First-principles data

low-density amorphous InGaZnO<sub>4</sub> (4.75 g/cm³), O atom (bonded to 3 In; 2.87 Å from the defect) at interstitial H (charge -1; as a hydroxyl; nearest metals Zn at 2.3 Å, Ga at 2.3 Å, In at 2.6 Å, In at 2.8 Å and In at 2.8 Å) by DFT-r2SCAN (remark: not checked against measurements; a learned potential made the glass; it may ionize in a larger cell; metals trap two of the electrons, and in HSE06 such forms are almost never as stable as charge +1; includes a lasting rearrangement of the glass; without the cell's charged background, about 0.2 eV higher per unit of positive charge; with the core hole its sign may differ) -> initial-state contribution to the O 1s binding energy shift from the average over O atoms in the defect-free film -0.08 eV, defect-induced initial-state shift in the O 1s binding energy of the same atom -0.63 eV